Calculated properties

At the DFT-PBEsol level, CaO in the rock-salt structure with Ba occupying 1 of the 16 Ca sites in the cell (stress-free, space group Im-3m, pseudocubic axes a ≤ b ≤ c, single domain at 0 K and fixed strain) (remark: the same calculation in r2SCAN+rVV10 missed its lab check) shows an orientationally averaged static dielectric constant of 19.7, a zero-frequency relative permittivity along a of 19.7, a static κ along the b axis of 19.7 and a static relative permittivity along the c axis of 19.7.
According to DFT-PBEsol, Sr,W-codoped polar orthorhombic ZrO$_2$ (Pca2₁) with 6.25% Sr and 6.25% W on the cation sites (stress-free, one quasi-random Zr28Sr2W2O64 cell) has a tr(ε^S)/3 (static, relative) of 29.4, a clamped static relative permittivity along a (long axis) of 24.2, a static relative permittivity ε$_r$ along the b axis at constant strain of 32.5 and an ε$_{cc}$(0) at fixed strain, c being the polar axis of 31.5.
According to r²SCAN+rVV10, tetragonal (P42/nmc) ZrO2 with V on 6.25% of the cation sites and N on 3.12% of the anion sites (stress-free, one quasi-random Zr30V2O62N2 cell) (remark: this method missed its lab check) has a tr(ε^S)/3 (static, relative) of 44.9, a lowest principal low-frequency permittivity at constant strain, electronic plus ionic of 20.0, an intermediate principal static κ at fixed strain of 54.5 and a largest principal static relative permittivity ε^S of 60.3.
At the r²SCAN+rVV10 level, Hf$_{0.5}$Zr$_{0.5}$O$_2$:Sr,Ta (3.12 and 6.25 cat%, respectively) in the monoclinic P21/c phase (stress-free, one quasi-random Zr15Hf14Ta2SrO64 cell) shows a tr(ε^S)/3 (static, relative) of 19.2, a lowest principal low-frequency permittivity at constant strain, electronic plus ionic of 15.5, an intermediate principal static κ at fixed strain of 20.3 and a largest principal static relative permittivity ε^S of 22.0.
At the DFT-PBEsol level, rutile-type TiO$_2$ with 1 Mg and 1 W substituted on the Ti sublattice per 16-formula-unit cell (lowest arrangement found, stress-free, space group Fmm2, the ideal rutile cell's axes a ≤ b, single domain at 0 K and fixed strain) (remark: the same calculation in r2SCAN+rVV10 missed its lab check; a very soft mode makes the permittivity uncertain along one axis; functionals disagree over twofold along one direction; functionals disagree on how polar it is; the cell is polar, so this may be a frozen ferroelectric's response; undoped rutile TiO2 comes out much too soft) shows an orientationally averaged static dielectric constant of 600, a zero-frequency relative permittivity along a of 590, a static κ along the b axis of 590 and a static relative permittivity along the c axis of 610.
At the DFT-PBEsol level, HfO$_2$ in the polar orthorhombic Pca2₁ phase with Y on 12.5% of the cation sublattice, layered by filling adjacent cation planes ⊥ b in turn, and charge-compensating vacancies on 3.12% of O sites (stress-free, Hf28Y4O62 cell) shows a tr(ε^S)/3 (static, relative) of 23.1, a clamped static relative permittivity along a (long axis) of 20.5, a static relative permittivity ε$_r$ along the b axis at constant strain of 23.8 and an ε$_{cc}$(0) at fixed strain, c being the polar axis of 25.0.
According to r²SCAN+rVV10 with PBEsol's Born charges and ε∞, (Y + V)-doped rutile TiO$_2$ (16-f.u. cell, Ti sites substituted with 1 Y and 1 V) (lowest arrangement found, stress-free, space group P1, the ideal rutile cell's axes a ≤ b, single domain at 0 K and fixed strain) (remark: this method missed its lab check; the rutile cell can't hold a distortion that may lower it; the cell is polar, so this may be a frozen ferroelectric's response; undoped rutile TiO2 comes out much too soft) has an orientationally averaged static dielectric constant of 168, a zero-frequency relative permittivity along a of 130, a static κ along the b axis of 134 and a static relative permittivity along the c axis of 240.
According to DFT-PBEsol, a rocksalt SrO/BaO (111) superlattice (3 and 1 cation planes in turn, stress-free, space group R-3m, pseudocubic axes a ≤ b ≤ c, single domain at 0 K and fixed strain) (remark: not checked against measurements) has an orientationally averaged static dielectric constant of 27.1, an out-of-plane static dielectric constant of 25.6, a zero-frequency relative permittivity along a of 27.1, a static κ along the b axis of 27.1 and a static relative permittivity along the c axis of 27.1.
According to DFT (LDA), Zn,W-codoped polar orthorhombic ZrO$_2$ (Pca2₁) with 6.25% Zn and 6.25% W on the cation sites (stress-free, one quasi-random Zr28Zn2W2O64 cell) has a tr(ε^S)/3 (static, relative) of 26.0, a clamped static relative permittivity along a (long axis) of 22.1, a static relative permittivity ε$_r$ along the b axis at constant strain of 28.4 and an ε$_{cc}$(0) at fixed strain, c being the polar axis of 27.4.
At the DFT-PBEsol level, the layered Ruddlesden-Popper perovskite Sr$_4$Zr$_3$O$_{10}$ ((001) film at -2% biaxial strain, space group P21/c, the ideal Ruddlesden-Popper cell's axes a ≤ b, single domain at 0 K and fixed strain) (remark: not checked against measurements; the Ruddlesden-Popper cell can't hold tilts that may lower it) shows an orientationally averaged static dielectric constant of 29.9, an out-of-plane static κ of 24.5, a zero-frequency relative permittivity along a of 32.6, a static κ along the b axis of 32.6 and a static relative permittivity along the c axis of 24.5.
At the DFT (LDA) level, tetragonal (P42/nmc) Hf$_{0.5}$Zr$_{0.5}$O$_2$ doped with Mg on 3.12% of the cation sites, with compensating vacancies on 1.56% and uncompensated vacancies on 1.56% of the O sites (stress-free, one quasi-random Zr16Hf15MgO62 cell) (remark: the same calculation in r2SCAN+rVV10 missed its lab check; the cell is held, and may deform if free; linear only in small fields; functionals disagree widely) shows a tr(ε^S)/3 (static, relative) of 47.0, a lowest principal low-frequency permittivity at constant strain, electronic plus ionic of 20.5, an intermediate principal static κ at fixed strain of 57.3 and a largest principal static relative permittivity ε^S of 63.1.
At the DFT-PBEsol level, monoclinic (P21/c) HfO2 with Si on 6.25% of the cation sites and Ti on 6.25% of the cation sites (stress-free, one quasi-random Hf28Si2Ti2O64 cell) (remark: a more distorted form of the stress-free monoclinic phase is lower) shows a tr(ε^S)/3 (static, relative) of 20.1, a lowest principal low-frequency permittivity at constant strain, electronic plus ionic of 16.5, an intermediate principal static κ at fixed strain of 20.2 and a largest principal static relative permittivity ε^S of 23.5.
According to DFT-PBEsol, polar orthorhombic (Pca21) HfO2 with Lu on 6.25% of the cation sites and compensating vacancies on 1.56% of the O sites ((111) film at 0% biaxial strain, one quasi-random Hf30Lu2O63 cell) (remark: not checked against measurements) has a tr(ε^S)/3 (static, relative) of 22.1, a static dielectric constant normal to the film at fixed strain of 21.8, a mean optical dielectric constant of 5.07, a clamped static relative permittivity along a (long axis) of 19.7, a static relative permittivity ε$_r$ along the b axis at constant strain of 23.9 and an ε$_{cc}$(0) at fixed strain, c being the polar axis of 22.6.
According to DFT (LDA), zinc-doped ZrO$_2$, monoclinic P21/c polymorph, 3.12% cation-site substitution, 1.56% of O sites vacant as compensation (clamped to the polar phase's (001) plane at +2% biaxial strain, in its own lowest orientation, one quasi-random Zr31ZnO63 cell) (remark: not checked against measurements) has a tr(ε^S)/3 (static, relative) of 19.2, a strain-clamped static permittivity along the film normal, with both the long axis and the twofold axis in the plane of the film of 21.6, a mean optical dielectric constant of 5.22, a lowest principal low-frequency permittivity at constant strain, electronic plus ionic of 16.3, an intermediate principal static κ at fixed strain of 19.6 and a largest principal static relative permittivity ε^S of 21.6.
According to DFT (LDA), monoclinic (P21/c) Hf0.5Zr0.5O2 with Ba on 6.25% of the cation sites and compensating vacancies on 3.12% of the O sites (clamped to the polar phase's (001) plane at 0% biaxial strain, in its own lowest orientation, one quasi-random Hf15Zr15Ba2O62 cell) (remark: not checked against measurements) has a tr(ε^S)/3 (static, relative) of 18.8, a clamped static out-of-plane κ for the long axis along the film normal and the 2-fold axis in the film plane of 16.1, a mean optical dielectric constant of 5.13, a lowest principal low-frequency permittivity at constant strain, electronic plus ionic of 15.6, an intermediate principal static κ at fixed strain of 20.4 and a largest principal static relative permittivity ε^S of 20.4.
At the DFT-HSE06 level, Tb-doped, O-deficient tetragonal ZrO$_2$ (P42/nmc) with Tb on 12.5% of cation sites and compensating vacancies on 3.12% of O sites (stress-free, one quasi-random Zr28Tb4O62 cell) (remark: the same calculation in r2SCAN+rVV10 missed its lab check; the tetragonal cell is distorted, and is tetragonal only on average) shows a tr(ε^S)/3 (static, relative) of 34.5, a lowest principal low-frequency permittivity at constant strain, electronic plus ionic of 30.3, an intermediate principal static κ at fixed strain of 33.6 and a largest principal static relative permittivity ε^S of 39.5.